Calculated properties

[r2SCAN+D3(BJ)-ATM] KNa4I5(100) surface in Immm, t_film = 9.2 Å: electron affinity = 1.82 eV
[PBEsol] NaLiTe(010) surface in Pnma, t_film = 11.4 Å: electron affinity = 2.60 eV
[r2SCAN+rVV10] KIrF6(11-20) surface in R-3m, t_film = 3.8 Å: electron affinity = 6.54 eV
[rVV10] InGaS2(100) surface in P2_1/m, t_film = 12.7 Å: electron affinity = 4.18 eV